- orthorhombic In2Te2S in Imm2, #44: r2SCAN+rVV10 field gradient Vzz (S) -14.5 ×10²¹ V/m², field gradient's asymmetry (S) 0.49, quadrupole coupling size (S) 24.4 MHz, highest NQR line (S) 12.7 MHz
- rhombohedral Sc2PS in R-3m, #166: r²SCAN (remark: metallic, and in good metals electrons carry most of the heat) electronic thermal conductivity by Wiedemann Franz at 300 K 49 W/(m K), bulk over shear modulus 1.43, longitudinal sound speed 7.52 km/s, transverse sound speed 4.52 km/s, mean sound speed 5.00 km/s, Debye temperature 565 K, minimum lattice thermal conductivity 1.3 W/(m K)